DFT results

1. RuCo5Mo2 (No. 38): SevenNet-l3i5 (machine-learned potential) (remark: without LO-TO splitting) highest optical phonon frequency at Γ 270 cm^-1
2. AlGaInSb3 (No. 8), -3% [001] uniaxial strain: DFT-HSE06 (remark: without LO-TO splitting) highest optical phonon frequency at Γ 313 cm^-1